At the r2SCAN+rVV10 level, a freestanding HfO2 membrane with (111) faces and 2 cation layers, derived from the polar oIII polymorph (Pca2_1) (polar along c, added OH⁻/H⁺ ion pairs at 1 per 45 Å² cell, anion on the positive face and cation on the negative) (remark: not checked against measurements; sensitive to the arrangement of H; the k-mesh can miss a band edge) shows an ionization potential of the positively poled surface of 7.06 eV, an IP (P⁻ surface) of 6.29 eV, an EA (positive polar face) of 2.53 eV, an Eea (negatively polarised face) of 1.76 eV and a calculated Eg (counting any surface states) of 4.53 eV.
At the r2SCAN+rVV10 level, a freestanding ZrO2 membrane with (111) faces and 5 cation layers, derived from the polar oIII polymorph (Pca2_1) (polar along c, added NH2⁻/H⁺ ion pairs at 1 per 46 Å² cell, anion on the positive face and cation on the negative) (remark: the same calculation in HSE06 missed its lab check; sensitive to the arrangement of H; the k-mesh can miss a band edge) shows a bulk-based ionization potential (IP) of the positive polar face of 6.53 eV and a depth of the bulk valence band maximum below the vacuum level of the negative polar face of 6.47 eV.
According to HSE06 on r2SCAN+rVV10 geometries, a freestanding Hf0.5Zr0.5O2 membrane with (010) faces and 6 cation layers, derived from the polar oIII polymorph (Pca2_1) (c as the polar axis, Hf layers alternating with Zr layers, each surface carrying 3 adsorbed H2O per 27 Å²) (remark: this method missed its lab check; some molecules are loosely bound and turn easily; sensitive to the arrangement of H; the k-mesh can miss a band edge) has an ionisation energy from the bulk band edge (mean of both faces) of 7.12 eV.